r2SCAN run on Au₄Cd₁₀As (#160), (0001) face finished: E_surf = 0.42 J m-2
r2SCAN run on Y₄MgCo (#216) finished: volume per atom = 26.5 Å3/atom
DD-r²SCANH with spin-orbit coupling run on BaTi₅O₁₁ (#14) finished: energy by which the lowest direct gap exceeds the band gap with the DD-r2SCANH functional = 0.00 eV
r2SCAN run on BeSiAsP (#9) finished: compression modulus = 92 GPa
Boltzmann equation in r²SCAN, with Ge's mass set to 27 run on AlGeO3 (P-31m), temperature: 300, mass of: Ge, mass: 27.0 finished: relative coherence contribution to the lattice thermal conductivity at 300 K (BTE, r2SCAN, one element's mass changed) = 1.21 %, relative weight of four-phonon processes in the scattering of heat-conducting phonons at 300 K after changing the mass of one atomic species (r2SCAN Boltzmann transport) = 2.0 %, phonon mean free path at 50% cumulative lattice thermal conductivity at 300 K (BTE, r2SCAN, one element's mass changed) = 145.4 nm, BTE-calculated LTC along the a axis at 300 K using r2SCAN with one element assigned a different mass = 64.62 W/m·K, κl,b (300 K, BTE, r2SCAN, mass substitution on one element) = 64.62 W/m·K, lattice thermal conductivity along the c axis at 300 K (BTE, r2SCAN, one element's mass modified) = 35.13 W/m·K
G0W0 with spin-orbit coupling run on Mg₄ZnO₅ (#87) finished: calculated band-gap energy = 6.32 eV
r2SCAN run on PmZn3 (P63/mmc) finished: modulus of rigidity = 18 GPa, E = 49 GPa
r2SCAN run on Ga₃AlN₄ (#8) finished: lattice contribution to the thermal conductivity along a at 300 K (Boltzmann transport, r2SCAN functional) = 124.44 W/m·K, phonon thermal conductivity along b at 300 K from r²SCAN Boltzmann transport calculations = 158.42 W/m·K, lattice thermal conductivity along the c axis at 300 K (BTE, r2SCAN) = 139.42 W/m·K, MFP below which phonons contribute 50% of κ_lat at 300 K (r²SCAN, BTE) = 653.5 nm, isotope-pure κph at T = 300 K, averaged over directions (BTE, r2SCAN) = 150.43 W/m·K, Γ_4ph/Γ_total of heat-carrying phonons at 300 K (r2SCAN, BTE) = 2.9 %
r2SCAN run on Ti₆N (#162), (11-21) face finished: E_surf = 2.32 J m-2
r2SCAN run on Zr2Pd2Au (Cmcm), (100) surface finished: E_surf = 1.85 J m-2
r²SCAN+U run on NaGdTi₂O₆ (#31) finished: D_calc = 5.55 g cm⁻³, energy above the convex hull of competing phases = 26 meV atom⁻¹
r²SCAN+rVV10 run on HgTe (F-43m), (100) surface finished: ionization potential = 5.11 eV; vs lab value: HgTe (F-43m): ionisation energy = 5.5 eV (photoelectric threshold)